r²SCAN+rVV10 gives a single Pt atom adsorbed on the Ir(111) surface at a biaxial tensile strain of 3% a hcp−fcc hollow-site energy difference of -0.104 eV.

r²SCAN+rVV10 gives the Ru monomer on a monolayer of Cu strained pseudomorphically to Pt(111) (remark: functionals disagree on its spin; the added element's arrangement is assumed) a hcp−fcc hollow-site energy difference of -0.104 eV.

r²SCAN+rVV10 gives a tantalum adatom on gold (111) a hcp−fcc hollow-site energy difference of -0.024 eV.